First-principles data

IrB2 (Pmmn) by PBEsol => lowest q = 0 optical phonon frequency ν_opt (minus sign if imaginary) 64.74 1/cm
In3Ga4PAs6 (Cm) by HISS => volume 24.3 Å³/atom
PdAu2Zn2 (R-3m), -1.5% biaxial strain in the (0001) plane, other dimensions held by LDA => electronic DOS in a window of about ±0.2 eV centered on the Fermi energy 0.211 states/eV per atom
V4FeW3 (Im-3m), strained +3.6% in shear between [110] and [001] by PET-OMAD-S (machine-learned potential) => E_strained − E_unstrained 4.070 meV atom⁻¹, stress in shear 2.697 GPa